When the SiCl$_{4}$ adsorption complex on OH-covered amorphous SiO$_{2}$, with 4.1 OH groups/nm² (molecularly adsorbed at 0.69 per nm²) is calculated with CCSD(T)-corrected RPA+rSE//r2SCAN+rVV10 (remark: not checked against measurements; one small patch, and a learned potential made the glass; the surface is metastable, as it has a lower form), the adsorption energy (negative if bound) is -0.53 eV.
We ran r2SCAN+rVV10 on SiH3Cl adsorbed on bare Ge(100), with buckled dimers (p(2×2)) (coverage 0.78 per nm², intact) (remark: this method missed its lab check; at best metastable, as a reacted form is lower in r2SCAN+rVV10) and found that its adsorption energy (negative if bound) is -0.45 eV.
When C6H6 adsorbed on Mo(110) precovered with 4.5 CN per nm² (1.12 nm² cell) is calculated with RPBE//rev-vdW-DF2 (remark: the same calculation in rev-vdW-DF2 missed its lab check on clean surfaces; the layer rearranges into a higher form than its reference, and a lower one may exist), the adsorption energy (negative if bound) is 0.08 eV and the change in adsorption energy from the clean surface (positive if weaker) is 1.02 eV.
When HfCl$_{4}$/Si(111):CH$_{3}$, with each top-layer Si bonded to a single CH$_{3}$ (molecularly adsorbed at 0.87 per nm²) is calculated with rev-vdW-DF2//r2SCAN+rVV10 (remark: not checked against measurements), the adsorption energy (negative if bound) is -0.33 eV.
We ran r2SCAN+rVV10 on TiCl4 adsorbed on hydroxylated monoclinic HfO2(-111), with 2.3 terminal OH, 2.3 bridging OH and 2.3 H2O per nm² (coverage 0.76 per nm², intact) (remark: not checked against measurements; partly dissociated, with a bond stretched by over 18%; a bond of the surface opens) and found that its adsorption energy (negative if bound) is -2.27 eV.
When AlMe3 adsorbed on fluorinated β-Ga2O3(010), with 2.9 terminal F and 8.7 bridging F per nm² (molecularly adsorbed at 0.73 per nm²) is calculated with r2SCAN+rVV10 (remark: not checked against measurements; partly dissociated, with a bond stretched by over 18%; counts from the monomer, though the vapour can be largely dimers; the surface is metastable, as it has a lower form; at best metastable, as a reacted form is lower in r2SCAN+rVV10), the adsorption energy (negative if bound) is -2.13 eV.
When BH$_{3}$* on F-precovered Ru(0001), 11.8 F nm⁻² (supercell area of 1.02 nm²) is calculated with optB88-vdW//rev-vdW-DF2 (remark: the same calculation in rev-vdW-DF2 missed its lab check on clean surfaces), the adsorption energy (negative if bound) is -1.15 eV and the change in adsorption energy from the clean surface (positive if weaker) is 1.61 eV.
We ran r2SCAN+rVV10 on RuO$_{4}$ on defective single-layer MoS$_{2}$ (unsupported), with 1 in 16 S sites of the top S layer vacant (molecularly adsorbed at 0.72 per nm²) (remark: not checked against measurements; at best metastable, as a reacted form is lower in r2SCAN+rVV10) and found that its adsorption energy (negative if bound) is -0.45 eV.